1. aqueous [Ag(C2H7NO)2]⁺ ion, distorted T-shaped, singlet, ligand bound by 1 alcohol OH and 2 amine N, protonated at alcohol O and coordinated alcohol O; ligand, in any protonation state: ethanolamine: B3LYP-D4/C-PCM with no outer waters Ag–N coordination bond length for the ligand's amine group 2.157 Å, Ag–OH (ligand alcohol) bond distance 2.933 Å